DFT results

1. Ru(0001) with a quarter monolayer of atomic oxygen adsorbed at hcp hollows in a (2×2) arrangement, surface Ru atom (bonded to 9 Ru, and to 2 C and Co of the adsorbate; 1.0 Å below the adsorbate-free surface's top heavy atom) beside reacted dicobalt hexacarbonyl tert-butylacetylene (split into C12H9Co2O6 (on O and Ru) and H (on Ru)), adsorption density 0.57 nm⁻²: RPBE ΔSCF on r2SCAN+rVV10 geometries (remark: its lab check passed, but had no case like this; other products may be lower) Ru 3d5/2 binding energy (referenced to the Fermi level, calibrated to one measured line) 280.00 eV, XPS chemical shift of Ru 3d5/2 from the substrate component 0.00 eV